Simulation summary

Calculations on a Se-vacancy complex in Si-I (charge 0, spin 1, about C3v symmetry, nucleus: Si with 4 Si at 2.35 to 2.37 Å, 2.37 Å from the atom with the most spin, mean of 6 alike) with DD-PBE0 on HSE06 geometries (remark: the ground state is unsure) yield a Voronoi spin population of the atom of 0.048 electrons.